DFT results

Crystal	System	Functional	Remark	Ionization potential [eV]
YAsSe2Te	2D slab	DFT-HSE06	doubtful	7.17